Simulation summary

rVV10 run on CsCl-type MgPd (Pm-3m) (remark: doubtful) finished: ⟨vF⟩ = 6.234 10⁵ m/s
DFT-PBE run on L12 AuCu3, -0.8% biaxial strain in the (001) plane (remark: doubtful) finished: ⟨vF⟩ = 8.294 10⁵ m/s
DFT-PBEsol run on EuGeN2 (P3m1), +1% biaxial strain in the (0001) plane finished: ⟨vF⟩ = 0.940 10⁵ m/s, maximum site-projected spin moment = 6.365 μ_B, strain-induced change in total energy = 0.782 meV per atom, ⟨σ∥⟩ (tension positive) = 0.854 GPa
PBEsol+SOC run on Au3La (Fm-3m), on the lattice of Mg3La finished: ⟨vF⟩ = 7.082 10⁵ m/s
DFT-PBEsol run on NiPtS2 (Pmmm, #47), -1.5% biaxial strain in the (001) plane (remark: doubtful) finished: ⟨vF⟩ = 2.803 10⁵ m/s
AM05+SOC run on BrPb2Sb (P4/mmm, #123), on the lattice of Pb2SbCl (remark: doubtful) finished: ⟨vF⟩ = 4.982 10⁵ m/s
DFT-PBE run on AlMo (Cmmm, #65) (remark: doubtful) finished: ⟨vF⟩ = 6.477 10⁵ m/s
DFT-PBEsol run on AgCuPd2 (Fm-3m, #225) finished: ⟨vF⟩ = 3.137 10⁵ m/s
rev-vdW-DF2 run on 1T-Se2Ti (P-3m1, #164), +1% biaxial strain in the (0001) plane finished: ⟨vF⟩ = 3.515 10⁵ m/s, strain-induced change in total energy = 1.495 meV per atom, ⟨σ∥⟩ (tension positive) = 1.328 GPa
RPBE run on δ2-MoN (remark: doubtful) finished: ⟨vF⟩ = 3.620 10⁵ m/s
DFT-PBE run on ordered Mo0.5W0.5 (P4/mmm, #123) finished: ⟨vF⟩ = 5.926 10⁵ m/s, polarization-averaged intraband plasma energy = 8.357 eV, ωp (basal plane) = 8.290 eV, c-axis Drude plasma frequency = 8.489 eV, direction-averaged resistivity scaling figure of merit (ρ0λ) = 5.462 10⁻¹⁶ Ω m², basal-plane ρλ = 5.384 10⁻¹⁶ Ω m²
DFT (LDA) run on AgCuSn (P3m1, #156) (remark: doubtful) finished: ⟨vF⟩ = 9.845 10⁵ m/s
LDA (VWN)+SOC run on TaAs2 (I4/mmm) (remark: doubtful) finished: ⟨vF⟩ = 8.644 10⁵ m/s
DFT-PBEsol run on CrNaO2 (R-3m), at 10 GPa finished: ⟨vF⟩ = 1.284 10⁵ m/s, maximum site-projected spin moment = 2.310 μ_B
DFT-PBEsol run on Ge3Sn (P-6m2) (remark: doubtful) finished: ⟨vF⟩ = 11.48 10⁵ m/s
RPBE run on NiAgCu (P3m1) (remark: doubtful) finished: ⟨vF⟩ = 4.661 10⁵ m/s
DFT-PBE run on Li2PtZn (P4/mmm, #123) (remark: doubtful) finished: ⟨vF⟩ = 5.019 10⁵ m/s
DFT-PBEsol run on nickeline (AsNi) (remark: doubtful) finished: ⟨vF⟩ = 5.440 10⁵ m/s
optB88-vdW run on B2 RhTi (remark: doubtful) finished: ⟨vF⟩ = 2.954 10⁵ m/s
DFT-PBE run on ordered Ti0.5Hf0.5Ge (Cmmm, #65), at 5 GPa (remark: doubtful) finished: ⟨vF⟩ = 3.904 10⁵ m/s
DFT-PBEsol run on Gd2PSe (R-3m, #166) finished: ⟨vF⟩ = 4.203 10⁵ m/s, maximum site-projected spin moment = 6.766 μ_B
PBE+D3 run on Se (C2/m, #12) finished: ⟨vF⟩ = 6.149 10⁵ m/s, relative energy vs. the P3221 polymorph = 123.3 meV per atom
DFT-PBE run on HfMoN2 (P-3m1, #164) finished: ⟨vF⟩ = 3.779 10⁵ m/s
DFT (LDA) run on L12 LaPd3 finished: ⟨vF⟩ = 7.461 10⁵ m/s
DFT-PBEsol run on L12 Fe3Ni (Pm-3m) (remark: doubtful) finished: ⟨vF⟩ = 2.471 10⁵ m/s
DFT-PBEsol run on ordered EuSe0.5Te0.5 (P4/mmm, #123) finished: ⟨vF⟩ = 1.446 10⁵ m/s, maximum site-projected spin moment = 6.589 μ_B
DFT-PBEsol run on MnPd (P4/mmm, #123), on the lattice of NiMn (remark: doubtful) finished: ⟨vF⟩ = 4.622 10⁵ m/s
DFT-PBE run on GeTa3 (Pm-3m, #221) (remark: doubtful) finished: ⟨vF⟩ = 3.349 10⁵ m/s
DFT-r2SCAN run on Pt2Mo-type Ni2V (Immm, #71), -1% biaxial strain in the (100) plane finished: ⟨vF⟩ = 3.478 10⁵ m/s, strain-induced change in total energy = 2.976 meV per atom, ⟨σ∥⟩ (tension positive) = -4.007 GPa
DFT-PBEsol run on ThSi2 (I4/mmm) finished: ⟨vF⟩ = 5.774 10⁵ m/s, relative energy vs. the I41/amd polymorph = 309.6 meV per atom
DFT (LDA) run on Li2ScTa (Pmm2, #25), +0.75% uniaxial strain along [100] finished: ⟨vF⟩ = 3.330 10⁵ m/s, strain-induced change in total energy = 0.212 meV per atom, axial stress under uniaxial loading (tensile positive) = 0.701 GPa
DFT-PBEsol run on CoPd (Pm-3m, #221), on the lattice of CoFe (remark: doubtful) finished: ⟨vF⟩ = 2.691 10⁵ m/s, spin polarization ratio near the Fermi energy = -76.99 %